Crystal  Space group  Functional  Result
HI$_3$O$_8$  P2$_1$/c  r²SCAN+rVV10  elastic constant (C11) 65.6 GPa; elastic constant (C12) 15.1 GPa; elastic constant (C13) 21.9 GPa; elastic constant (C22) 57.6 GPa; elastic constant (C23) 12.4 GPa; elastic constant (C33) 88.6 GPa
CaCo$_2$F$_6$  P-31m  r²SCAN+U  electrons per atom (filled shells, Co 3d) 7.1; band centre from the valence band top (filled shells, Co 3d) -2.17 eV; electrons per atom (filled shells, F 2p) 5.8; band centre from the valence band top (filled shells, F 2p) -3.98 eV